When the band of the antisymmetric Mo-Cl stretch of Cl bonded to Mo (one mode per cell) at the reacting site before the step O-MoCl4* + H2S → O-MoCl3(SH)* + HCl (earlier: MoCl5 binds at O-H and loses Cl as HCl) on Q³ α-cristobalite SiO$_2$(101) surface (4.9 SiOH nm⁻²) (1.6 nm² cell) is calculated with r2SCAN+rVV10 (remark: such values missed their lab check in r2SCAN+rVV10), the harmonic vibrational frequency is 429 1/cm and the harmonic vibrational frequency upon H-to-D isotopic substitution is 435 1/cm.